Calculations on α-cristobalite GeO<sub>2</sub> with r²SCAN yield an E<sub>f</sub> of -1.75 eV atom⁻¹. Measurements on GeO2 (phase not stated) find a formation enthalpy of -538 kJ/mol (298 K).
Calculations on ordered ZrI<sub>2</sub>Br<sub>0.5</sub>Cl<sub>0.5</sub> in Pm with r²SCAN+D3(BJ) yield a V/N of 36.4 A^3/atom.
With RS-DDH, we obtain for Cr<sub>Cu</sub> in chalcopyrite CuBSe<sub>2</sub> (1 in 8) a calculated width of the largest electronic gap close to E<sub>F</sub> of 1.430 eV, a calculated HOMO-LUMO energy gap ΔE<sub>HL</sub> of 1.430 eV, a net magnetic moment of the simulation cell (spin only) of 5 μ_B and a largest local spin magnetic moment μ<sub>spin</sub> of 4.017 μ_B.
With WC, we obtain for the (11-20) surface of ScAgSn in P-6m2 (7.0 Å film) a N(E) within ~0.2 eV of E<sub>F</sub> of 0.800 states/eV per atom.